Crystal & Symmetry & System & Functional & Remark & Result \\
\hline
Pt5La2B2 & P4/mmm & - & DFT (LDA) & - & shear modulus 55 GPa; Young modulus 144 GPa \\
brannerite-type MgV2O6 & C2/m & (20-1) surface & DFT (r2SCAN) & - & surface energy 0.81 J m⁻² \\
NiLu & Pnma & - & DFT (r2SCAN) & - & r.m.s. velocity on the Fermi surface 4.55 10⁵ m/s; unscreened plasma frequency along a 4.36 eV; plasma frequency for light polarized along b 4.65 eV; c-axis plasma frequency 3.05 eV \\
Nb29N49 & Cm & - & DFT (PBEsol) & - & shear modulus 75 GPa; Young modulus 201 GPa \\
Al2TeSe2 & Cc & (110) surface & r2SCAN+rVV10 & may be polar & surface energy 0.44 J m⁻² \\
Ti3Si5O16 & P1 & - & r2SCANh & - & D_calc 3.20 g/cm³ \\
Li5SbTe & I41md & - & r2SCAN+rVV10 & - & net magnetization 0.00 Bohr magnetons per atom \\
PtV2 & Cmcm & - & DFT (r2SCAN) & - & incompressibility 185 GPa \\
Si2Se3S & P21 & - & hybrid DFT (HSE06) & - & computed smallest valence-to-conduction band separation at the same k-point 3.50 eV \\
WCoSi & Ama2 & (031) surface, no spin & DFT (r2SCAN) & - & surface energy 3.08 J m⁻² \\
Ga12Ba32O & P-1 & - & r2SCAN+rVV10 & - & D_calc 4.68 g/cm³; energy relative to the most stable decomposition products 24 meV per atom; cohesive energy Ec 2.84 eV per atom; DOS at EF 0.59 per eV per atom \\
Au5Ca & P6/mmm & - & DFT (r2SCAN) & - & atomic volume 20.6 A^3/atom \\